Simulation summary

InAl3P3As (space group Pm) / MACE-MPA-0 (machine-learned potential) / frequency of the lowest Γ-point optical mode (negative values denote imaginary frequencies): 73.49 cm⁻¹
ZnTiN2 (space group I-42d, No. 122) / PET-OMat-S (machine-learned potential) / frequency of the lowest Γ-point optical mode (negative values denote imaginary frequencies): 149.2 cm⁻¹ / orientation-averaged phonon thermal conductivity at 300 K: 22.56 W m-1 K-1 / κ_L (⊥ c, 300 K): 22.15 W m-1 K-1 / phonon thermal conductivity along the c-axis at 300 K: 23.37 W m-1 K-1 / mean phonon thermal conductivity κ_ph at 300 K, excluding phonon-isotope scattering: 23.29 W m-1 K-1
NaCl2F (space group P4/mmm) / DFT-PBEsol / frequency of the lowest Γ-point optical mode (negative values denote imaginary frequencies): 64.61 cm⁻¹ / mean electronic dielectric constant ε_∞: 3.096 / static refractive index n(0) averaged over directions: 1.760 / optical anisotropy Δn (n_e − n_o): 0.717
ZnIn2Te2Se2 (space group C2, No. 5) / DFT-PBEsol / frequency of the lowest Γ-point optical mode (negative values denote imaginary frequencies): 53.26 cm⁻¹
K2Be2PAs (space group P-6m2, No. 187) / DFT-PBEsol / frequency of the lowest Γ-point optical mode (negative values denote imaginary frequencies): 73.03 cm⁻¹
Au4GeBi2S (space group I-42m), on the lattice of In4GeBi2S / DFT-PBEsol / frequency of the lowest Γ-point optical mode (negative values denote imaginary frequencies): 20.90 cm⁻¹
Heusler ScPd2In (space group Fm-3m) / DFT-r2SCAN / frequency of the lowest Γ-point optical mode (negative values denote imaginary frequencies): 93.20 cm⁻¹
PbMg2H6 (space group P4/mmm, No. 123) / DFT-r2SCAN / frequency of the lowest Γ-point optical mode (negative values denote imaginary frequencies): -167.1 cm⁻¹
thortveitite (Sc2Si2O7) (space group C2/m) / DFT-PBEsol / frequency of the lowest Γ-point optical mode (negative values denote imaginary frequencies): 136.4 cm⁻¹
NbWSSe3 (space group P3m1, No. 156) / r²SCAN+D3(BJ) / frequency of the lowest Γ-point optical mode (negative values denote imaginary frequencies): 23.07 cm⁻¹
Pb2SSe (space group I41/amd, No. 141), external pressure of 1 GPa / DFT-PBEsol / frequency of the lowest Γ-point optical mode (negative values denote imaginary frequencies): 37.16 cm⁻¹
LiAlI4 (space group I-4, No. 82), (100) plane strained biaxially by -0.5% / DFT-PBEsol / frequency of the lowest Γ-point optical mode (negative values denote imaginary frequencies): 28.34 cm⁻¹
Bi2O2Se (space group I4/mmm), +1.5% shear strain between [001] and [110] / PBE0 / frequency of the lowest Γ-point optical mode (negative values denote imaginary frequencies): 22.36 cm⁻¹
Cu2GaBS4 (space group I-4, No. 82) / DFT-PBEsol / frequency of the lowest Γ-point optical mode (negative values denote imaginary frequencies): 88.62 cm⁻¹ / mean electronic dielectric constant ε_∞: 8.588 / static refractive index n(0) averaged over directions: 2.931
InGaAl2O6 (space group R3m, No. 160) / DFT-r2SCAN / frequency of the lowest Γ-point optical mode (negative values denote imaginary frequencies): 100.4 cm⁻¹ / mean electronic dielectric constant ε_∞: 3.585 / static refractive index n(0) averaged over directions: 1.893 / optical anisotropy Δn (n_e − n_o): -0.038
MgSnBr6 (space group R-3, No. 148), (0001) plane strained biaxially by -1.5% / DFT-r2SCAN / frequency of the lowest Γ-point optical mode (negative values denote imaginary frequencies): 55.90 cm⁻¹ / mean electronic dielectric constant ε_∞: 4.501 / static refractive index n(0) averaged over directions: 2.122
HfPt6Si4 (space group P-6m2, No. 187) / DFT-PBEsol / frequency of the lowest Γ-point optical mode (negative values denote imaginary frequencies): 25.26 cm⁻¹
Ti3MnFe2 (space group P4/mmm, No. 123), external pressure of 2 GPa / DFT-PBEsol / frequency of the lowest Γ-point optical mode (negative values denote imaginary frequencies): 115.8 cm⁻¹
ScInSe2 (space group P63/mmc) / DFT-r2SCAN / frequency of the lowest Γ-point optical mode (negative values denote imaginary frequencies): 35.39 cm⁻¹
MgCu2SiSeTe3 (space group Cm, No. 8), under biaxial strain of +2.25% in the (001) plane, other dimensions fixed / DFT-HSE06 / frequency of the lowest Γ-point optical mode (negative values denote imaginary frequencies): 55.65 cm⁻¹
LiBa4B3N6 (space group Im-3m, No. 229) / DFT-PBEsol / frequency of the lowest Γ-point optical mode (negative values denote imaginary frequencies): -152.7 cm⁻¹ / mean electronic dielectric constant ε_∞: 4.532 / static refractive index n(0) averaged over directions: 2.129 / optical anisotropy Δn (n_e − n_o): 0.000
CsSe (space group P-6m2, No. 187) / DFT-PBEsol / frequency of the lowest Γ-point optical mode (negative values denote imaginary frequencies): 51.39 cm⁻¹
Na2CsNbO4 (space group I-42m, No. 121), under biaxial strain of -3% in the (001) plane, other dimensions fixed / DFT-r2SCAN / frequency of the lowest Γ-point optical mode (negative values denote imaginary frequencies): 90.03 cm⁻¹ / mean electronic dielectric constant ε_∞: 2.918 / static refractive index n(0) averaged over directions: 1.708 / optical anisotropy Δn (n_e − n_o): 0.015
InGa4P3Sb2 (space group R3m), on the lattice of InGa4As3Sb2 / DFT-PBEsol / frequency of the lowest Γ-point optical mode (negative values denote imaginary frequencies): 38.30 cm⁻¹